Simulation summary

* IrCo5Al6 (space group Cmmm): r²SCAN (remark: without LO-TO splitting) highest zone-center phonon 441 cm-1
* Pt3RhCo6 (space group P3m1): GGA-PBEsol magnetic moment 1.20 μB/atom
* ordered Rb0.5Na0.5PbSb0.25As0.75 (space group Cm), ε_biax = -1% in the (001) plane: HSE volume 32.9 Å³/atom
* NbCoGe (space group Pnma), +0.75% uniaxial strain along [001]: r²SCAN density of states within about 0.4 eV of the Fermi level 0.541 states/eV per atom, energy relative to the unstrained cell 0.594 meV/atom, uniaxial stress, positive in tension 1.891 GPa
* L21 AlVNi2: LDA formation energy -0.41 eV/atom
* VS2 (space group P4_2/mnm): OFR2 density of states within about 0.2 eV of the Fermi level 0.843 states/eV per atom
* GaCo2Ge (space group Fm-3m), under uniaxial strain of +1.5% in the [111] direction: SCAN magnetic moment 0.36 μB/atom
* Cu6Co (space group C2/m): vdW-DF density of states within about 0.2 eV of the Fermi level 0.558 states/eV per atom, spin polarisation near the Fermi level -41.95 %, largest spin moment on one atom 1.367 μB
* C14H8Se2 (space group P2_1/c): rVV10 computed smallest direct gap 2.273 eV
* AlAu3O6 (space group C2/m), -1% uniaxial strain along [010]: HSE longest distance from Al to its first shell of neighbours 1.966 Å, mean transverse strain 0.384 %
* Al3Pd2Gd (space group P6/mmm): SevenNet-l3i5 (machine-learned potential) formation energy -0.87 eV/atom
* SnGePb8 (space group Imm2): revTPSS density of states within about 0.2 eV of the Fermi level 0.248 states/eV per atom
* CaSbS3 (space group R-3): r²SCAN+D3(BJ) volume 26.4 Å³/atom
* Pt2WTiSi4 (space group P2/m): PET-OMat-S (machine-learned potential) volume 15.0 Å³/atom
* ordered PbZnSe1.5Te0.5 (space group C2): HSE (remark: doubtful) hole mass (harmonic mean over directions) 0.557 m_e
* Hf3Si3N8 (space group R3), ε_biax = +4.5% in the (0001) plane: GGA-PBEsol lattice constant a 9.565 Å, lattice constant c 6.521 Å, density 7.055 g/cm³, mean distance to the nearest neighbour 1.816 Å, shortest distance from N to its first shell of neighbours 1.719 Å, longest distance from N to its first shell of neighbours 1.979 Å